Simulation summary

crystal; symmetry; method; formation enthalpy [eV/atom]
CaCs2F6Mg; Fm-3m, cubic; r2SCAN; -3.62